Simulation summary

| formula | system | method | density of electronic states g(E) within roughly 0.2 eV on either side of the Fermi level [states/eV per atom] | spin polarisation of the electronic states near the Fermi level [%] | largest atomic spin magnetic moment [μB] |
|---|---|---|---|---|---|
| alpha″-Fe$_8$N | (101) slab, 4.1 Å film | PBEsol | 0.973 | -50.70 | 2.777 |